Computed values

Li2HgSiSe4 (space group I-42m), (101) surface
functional: r²SCAN+rVV10
IP: 5.07 eV

GaGeS (space group P-3m1), (0001) surface
functional: r²SCAN+rVV10
IP: 4.83 eV

orthorhombic ZnHfN2(110) surface (space group Pna2_1, #33)
functional: r²SCAN+rVV10
IP: 4.62 eV

hexagonal perovskite Ba3MgRu2O9(10-10) surface
functional: r2SCAN
IP: 3.34 eV

Cu2MgSnSe4 (space group I-42m), (001) surface
functional: r²SCAN+rVV10
IP: 5.07 eV

triclinic Mg3Ga3N5(01-1) surface (space group P-1, #2)
functional: r2SCAN
IP: 4.51 eV

rhombohedral Sb2Te3 (space group R-3m), (0001) surface
functional: r2SCAN
IP: 5.15 eV

SbB3O6 (space group C2), (20-1) surface
functional: r2SCAN
IP: 7.78 eV